{"compound": "trigonal Cs2AgNdI6", "space_group": "P-3m1", "method": "r2SCAN+rVV10", "electron density of states mass [m_e]": 1.6, "effective density of conduction states at 300 K [per cm³]": 5.1e+19, "distance to the next conduction band [eV]": 0.33, "hole mass [m_e]": 1.7, "hole density of states mass [m_e]": 6.8, "effective density of valence states at 300 K [per cm³]": 4.4e+20}
{"compound": "Rb2ThI4Br2", "space_group": "C2/m", "method": "r2SCAN+rVV10", "band centre from the valence band top (filled shells, I 5p) [eV]": -1.11, "electrons per atom (filled shells, Br 4p)": 5.4, "band centre from the valence band top (filled shells, Br 4p) [eV]": -1.77}
{"compound": "monoclinic Na2Cu(SO4)2·2H2O", "space_group": "P21/c", "method": "DFT-r2SCAN", "magnetisation [T]": 0.061}
{"compound": "tetragonal ScGaAl2", "space_group": "P4/mmm", "method": "DFT-r2SCAN", "states at the Fermi level [per eV per atom]": 0.30}
{"compound": "triclinic Na3SrB5O10", "space_group": "P-1", "method": "DFT-r2SCAN", "bulk over shear modulus": 2.45, "longitudinal sound speed [km/s]": 5.58, "transverse sound speed [km/s]": 2.87, "mean sound speed [km/s]": 3.21, "Debye temperature [K]": 422, "minimum lattice thermal conductivity [W/(m K)]": 1.2}
{"compound": "cubic Ba2YMnO6", "space_group": "Fm-3m", "method": "r2SCAN+U", "volume [Å³ per atom]": 14.1}
{"compound": "tetragonal Ti2NbZn", "space_group": "I4/mmm", "method": "DFT-r2SCAN", "net moment [μB per atom]": 0.17}
{"compound": "hexagonal Rb3V2Br9", "space_group": "P63/mmc", "method": "DFT-HSE06", "sizes of the largest moments within atomic spheres (V) [μB]": 1.80}
{"compound": "hexagonal Sc2WFe3", "space_group": "P63/mmc", "method": "DFT-r2SCAN", "interband ε2 (0.5 eV)": 97, "interband ε2 (0.75 eV)": 52, "interband ε2 (1 eV)": 41, "interband ε2 (1.25 eV)": 38, "interband ε2 (1.5 eV)": 27, "interband ε2 (2 eV)": 19}
{"compound": "Co4Pt", "space_group": "I4/m", "method": "DFT-r2SCAN", "magnetisation [T]": 1.58, "spin polarisation at Fermi level [%]": -73}
{"compound": "MgPd6Ag3", "space_group": "P21/m", "method": "DFT-r2SCAN", "nearest neighbours (Mg–Pd) [Å]": 2.69, "nearest neighbours (Pd–Pd) [Å]": 2.75, "nearest neighbours (Pd–Ag) [Å]": 2.78}
{"compound": "tetragonal LaFe2GeSi", "space_group": "I4mm", "method": "DFT-r2SCAN", "permittivity at 633 nm (ε1)": 3.5, "permittivity at 633 nm (ε2)": 15}